Simulation summary

| crystal | system | theory | remark | carbon-13 contact hyperfine coupling [MHz] | dipolar part of the ¹³C hyperfine interaction, (A∥ − A_iso)/2 [MHz] |
|---|---|---|---|---|---|
| zinc-blende silicon carbide | Si_{i}, 3C polytype, charge +2, spin 1, about C3v symmetry, nucleus: C with 5 Si at 1.83 to 2.01 Å, 1.83 Å from the atom with the most spin, mean of 3 alike | r2SCAN on HSE06 geometries | the ground state is unsure; the cell is far too small for this state; in a test radical the isotropic part was over 25% off the all-electron value | 26.5 | 0.13 |